| crystal | case | theory | remark | result |
|---|---|---|---|---|
| an isolated pair of neutral Os and Pt atoms | lowest electronic state found, relative to the separate atoms | scalar-relativistic LDA | not checked against measurements | interaction energy (1 Å apart) 306.2 eV |
| isolated neutral H–O diatomic system | lowest state found, E(AB) − E(A) − E(B) | scalar-relativistic CCSD(T) | not checked against measurements | interaction energy (0.05 Å apart) 1738.3 eV; interaction energy (0.07 Å apart) 1126.1 eV; interaction energy (0.1 Å apart) 691.0 eV; interaction energy (0.125 Å apart) 499.2 eV; interaction energy (0.15 Å apart) 376.5 eV; interaction energy (0.2 Å apart) 229.9 eV |
| isolated neutral Na–Hg diatomic system | lowest state found, E(AB) − E(A) − E(B) | scalar-relativistic PBE0 | not checked against measurements | interaction energy (2 Å apart) 2.668 eV; interaction energy (2.2 Å apart) 1.296 eV; interaction energy (2.4 Å apart) 0.580 eV; interaction energy (2.6 Å apart) 0.209 eV; interaction energy (2.8 Å apart) 0.025 eV; interaction energy (3 Å apart) -0.060 eV |
| an isolated pair of neutral Al and Xe atoms | lowest electronic state found, relative to the separate atoms | scalar-relativistic ωB97M-V | not checked against measurements | interaction energy (3.25 Å apart) 0.023 eV; interaction energy (3.5 Å apart) -0.027 eV |
| an isolated pair of neutral Na and Ar atoms | lowest electronic state found, relative to the separate atoms | scalar-relativistic MP2 | not checked against measurements | interaction energy (2.6 Å apart) 0.260 eV; interaction energy (2.8 Å apart) 0.170 eV; interaction energy (3 Å apart) 0.117 eV; interaction energy (3.25 Å apart) 0.073 eV |
| an isolated pair of neutral Zn and Bi atoms | lowest electronic state found, relative to the separate atoms | scalar-relativistic PBE0 | not checked against measurements; lacks spin-orbit coupling, which matters here | interaction energy (1.8 Å apart) 6.201 eV; interaction energy (2 Å apart) 2.411 eV; interaction energy (2.2 Å apart) 0.833 eV; interaction energy (2.4 Å apart) 0.247 eV; interaction energy (2.6 Å apart) -0.129 eV; interaction energy (2.8 Å apart) -0.244 eV |
| an isolated pair of neutral Fe atoms | lowest electronic state found, relative to the separate atoms | scalar-relativistic LDA | not checked against measurements | interaction energy (0.25 Å apart) 7351.1 eV; interaction energy (0.3 Å apart) 4722.2 eV; interaction energy (0.35 Å apart) 3202.7 eV; interaction energy (0.4 Å apart) 2270.1 eV; interaction energy (0.45 Å apart) 1586.6 eV; interaction energy (0.5 Å apart) 1100.7 eV |
| isolated neutral Ru–Hg diatomic system | lowest state found, E(AB) − E(A) − E(B) | scalar-relativistic Hartree-Fock | not checked against measurements | interaction energy (1.5 Å apart) 38.52 eV; interaction energy (1.6 Å apart) 27.11 eV; interaction energy (1.8 Å apart) 12.68 eV; interaction energy (2 Å apart) 5.846 eV; interaction energy (2.2 Å apart) 2.628 eV; interaction energy (2.4 Å apart) 1.148 eV |
| an isolated pair of neutral Cl and Ti atoms | lowest electronic state found, relative to the separate atoms | scalar-relativistic PBE0 | not checked against measurements | interaction energy (0.2 Å apart) 7286.3 eV; interaction energy (0.25 Å apart) 4688.0 eV; interaction energy (0.3 Å apart) 3107.9 eV; interaction energy (0.35 Å apart) 2120.3 eV; interaction energy (0.4 Å apart) 1501.9 eV; interaction energy (0.45 Å apart) 1098.6 eV |
| isolated neutral Ba–Tl diatomic system | lowest state found, E(AB) − E(A) − E(B) | scalar-relativistic MP2 | not checked against measurements | interaction energy (1 Å apart) 383.1 eV; interaction energy (1.1 Å apart) 247.7 eV |
| isolated neutral K–Fe diatomic system | lowest state found, E(AB) − E(A) − E(B) | scalar-relativistic MP2 | not checked against measurements | interaction energy (0.2 Å apart) 9372.0 eV; interaction energy (0.25 Å apart) 5849.2 eV; interaction energy (0.3 Å apart) 3797.7 eV; interaction energy (0.35 Å apart) 2543.3 eV; interaction energy (0.4 Å apart) 1768.0 eV; interaction energy (0.45 Å apart) 1276.5 eV |
| isolated neutral Be–Mg diatomic system | lowest state found, E(AB) − E(A) − E(B) | scalar-relativistic Hartree-Fock | not checked against measurements | interaction energy (0.25 Å apart) 784.5 eV; interaction energy (0.3 Å apart) 561.6 eV; interaction energy (0.35 Å apart) 418.1 eV; interaction energy (0.4 Å apart) 311.1 eV; interaction energy (0.45 Å apart) 232.6 eV; interaction energy (0.5 Å apart) 175.2 eV |
| an isolated pair of neutral Al and Ag atoms | lowest electronic state found, relative to the separate atoms | scalar-relativistic CCSD(T) | not checked against measurements | interaction energy (1.8 Å apart) 1.087 eV; interaction energy (2 Å apart) -0.951 eV; interaction energy (2.2 Å apart) -1.801 eV |
| isolated neutral Mg–Ti diatomic system | lowest state found, E(AB) − E(A) − E(B) | scalar-relativistic CCSD(T) | not checked against measurements | interaction energy (0.45 Å apart) 815.6 eV; interaction energy (0.5 Å apart) 596.3 eV; interaction energy (0.6 Å apart) 343.7 eV; interaction energy (0.7 Å apart) 217.4 eV; interaction energy (0.8 Å apart) 147.5 eV; interaction energy (0.9 Å apart) 102.8 eV |
| isolated neutral Si–Sr diatomic system | lowest state found, E(AB) − E(A) − E(B) | scalar-relativistic MP2 | not checked against measurements | interaction energy (0.6 Å apart) 613.9 eV; interaction energy (0.7 Å apart) 373.7 eV; interaction energy (0.8 Å apart) 244.4 eV; interaction energy (0.9 Å apart) 167.2 eV; interaction energy (1 Å apart) 115.3 eV; interaction energy (1.1 Å apart) 77.92 eV |
| isolated neutral Ar–Ba diatomic system | lowest state found, E(AB) − E(A) − E(B) | scalar-relativistic ωB97M-V | not checked against measurements | interaction energy (1.2 Å apart) 93.43 eV; interaction energy (1.3 Å apart) 66.41 eV; interaction energy (1.4 Å apart) 48.14 eV; interaction energy (1.5 Å apart) 34.65 eV; interaction energy (1.6 Å apart) 25.02 eV; interaction energy (1.8 Å apart) 13.19 eV |
| isolated neutral Ge–Cs diatomic system | lowest state found, E(AB) − E(A) − E(B) | scalar-relativistic MP2 | not checked against measurements | interaction energy (2.2 Å apart) 2.041 eV; interaction energy (2.4 Å apart) 0.710 eV; interaction energy (2.6 Å apart) -0.491 eV; interaction energy (2.8 Å apart) -1.158 eV |
| isolated neutral Y–Sb diatomic system | lowest state found, E(AB) − E(A) − E(B) | scalar-relativistic r²SCAN | not checked against measurements | interaction energy (2.2 Å apart) -0.399 eV; interaction energy (2.4 Å apart) -1.979 eV |
| isolated neutral Mn–Re diatomic system | lowest state found, E(AB) − E(A) − E(B) | scalar-relativistic PBE0 | not checked against measurements | interaction energy (0.7 Å apart) 686.1 eV; interaction energy (0.8 Å apart) 381.4 eV; interaction energy (0.9 Å apart) 218.0 eV |
| an isolated pair of neutral Ir and Au atoms | lowest electronic state found, relative to the separate atoms | scalar-relativistic LDA | not checked against measurements; lacks spin-orbit coupling, which matters here | interaction energy (2 Å apart) -0.939 eV; interaction energy (2.2 Å apart) -2.897 eV; interaction energy (2.4 Å apart) -3.304 eV |
| an isolated pair of neutral Se and Ta atoms | lowest electronic state found, relative to the separate atoms | scalar-relativistic Hartree-Fock | not checked against measurements; lacks spin-orbit coupling, which matters here | interaction energy (1 Å apart) 198.0 eV; interaction energy (1.1 Å apart) 128.2 eV; interaction energy (1.2 Å apart) 83.73 eV; interaction energy (1.3 Å apart) 54.81 eV; interaction energy (1.4 Å apart) 35.69 eV; interaction energy (1.5 Å apart) 22.46 eV |
| an isolated pair of neutral Rh and Pb atoms | lowest electronic state found, relative to the separate atoms | scalar-relativistic CCSD(T) | not checked against measurements; lacks spin-orbit coupling, which matters here | interaction energy (1.8 Å apart) 6.160 eV; interaction energy (2 Å apart) 0.086 eV; interaction energy (2.2 Å apart) -2.190 eV |
| isolated neutral Mn–Zr diatomic system | lowest state found, E(AB) − E(A) − E(B) | scalar-relativistic LDA | not checked against measurements | interaction energy (1.2 Å apart) 27.70 eV; interaction energy (1.3 Å apart) 13.09 eV; interaction energy (1.4 Å apart) 4.454 eV; interaction energy (1.5 Å apart) -0.364 eV; interaction energy (1.6 Å apart) -2.781 eV; interaction energy (1.8 Å apart) -4.313 eV |
| isolated neutral Os–Bi diatomic system | lowest state found, E(AB) − E(A) − E(B) | scalar-relativistic CCSD(T) | not checked against measurements; lacks spin-orbit coupling, which matters here | interaction energy (1.2 Å apart) 159.8 eV; interaction energy (1.3 Å apart) 104.8 eV; interaction energy (1.4 Å apart) 68.45 eV; interaction energy (1.5 Å apart) 44.26 eV; interaction energy (1.8 Å apart) 9.681 eV; interaction energy (2 Å apart) 1.723 eV |
| isolated neutral F–Sb diatomic system | lowest state found, E(AB) − E(A) − E(B) | scalar-relativistic LDA | not checked against measurements | interaction energy (1.8 Å apart) -5.223 eV |
| isolated neutral Fe–Bi diatomic system | lowest state found, E(AB) − E(A) − E(B) | scalar-relativistic MP2 | not checked against measurements; lacks spin-orbit coupling, which matters here | interaction energy (1 Å apart) 196.5 eV; interaction energy (1.1 Å apart) 127.5 eV; interaction energy (1.2 Å apart) 81.84 eV; interaction energy (1.3 Å apart) 52.86 eV; interaction energy (1.4 Å apart) 32.82 eV; interaction energy (1.6 Å apart) 14.72 eV |
| isolated neutral Li–Ta diatomic system | lowest state found, E(AB) − E(A) − E(B) | scalar-relativistic Hartree-Fock | not checked against measurements; lacks spin-orbit coupling, which matters here | interaction energy (0.7 Å apart) 125.3 eV; interaction energy (0.8 Å apart) 78.99 eV; interaction energy (0.9 Å apart) 50.71 eV; interaction energy (1 Å apart) 32.94 eV; interaction energy (1.1 Å apart) 21.80 eV; interaction energy (1.2 Å apart) 14.89 eV |
| an isolated pair of neutral Al and As atoms | lowest electronic state found, relative to the separate atoms | scalar-relativistic CCSD(T) | not checked against measurements | interaction energy (0.5 Å apart) 863.3 eV; interaction energy (0.6 Å apart) 501.2 eV; interaction energy (0.7 Å apart) 288.4 eV; interaction energy (0.8 Å apart) 170.9 eV; interaction energy (0.9 Å apart) 106.1 eV; interaction energy (1 Å apart) 68.71 eV |
| isolated neutral C–K diatomic system | lowest state found, E(AB) − E(A) − E(B) | scalar-relativistic PBE0 | not checked against measurements | interaction energy (1.4 Å apart) 4.731 eV; interaction energy (1.5 Å apart) 3.198 eV; interaction energy (1.6 Å apart) 2.090 eV; interaction energy (1.8 Å apart) 0.295 eV; interaction energy (2 Å apart) -1.194 eV; interaction energy (2.2 Å apart) -1.933 eV |
| an isolated pair of neutral Ga and Hf atoms | lowest electronic state found, relative to the separate atoms | scalar-relativistic PBE0 | not checked against measurements | interaction energy (0.8 Å apart) 443.0 eV; interaction energy (0.9 Å apart) 267.5 eV |
| isolated neutral P–Re diatomic system | lowest state found, E(AB) − E(A) − E(B) | scalar-relativistic CCSD(T) | not checked against measurements | interaction energy (0.25 Å apart) 10430.6 eV; interaction energy (0.6 Å apart) 865.2 eV; interaction energy (0.7 Å apart) 511.6 eV; interaction energy (0.8 Å apart) 315.1 eV |
| isolated neutral Si–Cs diatomic system | lowest state found, E(AB) − E(A) − E(B) | scalar-relativistic ωB97M-V | not checked against measurements | interaction energy (1.2 Å apart) 75.50 eV; interaction energy (1.3 Å apart) 52.93 eV; interaction energy (1.4 Å apart) 36.73 eV; interaction energy (1.5 Å apart) 25.28 eV; interaction energy (1.6 Å apart) 17.29 eV; interaction energy (1.8 Å apart) 7.947 eV |